third transition structure in the aqueous H2O2 etching of the Y-O bond of YF2(H2O)-OY(OH)2(H2O), an Y2O3 cluster model, with the O-O bond of H2O2 left whole, 3 further explicit waters, etchant at 1 mol/L, a path on which the metal first binds the new group; at this point: H transfer; B3LYP-D4/C-PCM; yttrium–oxygen separation along the bond to the leaving group 2.321 Å; magnitude of the imaginary frequency ν‡ 676 cm⁻¹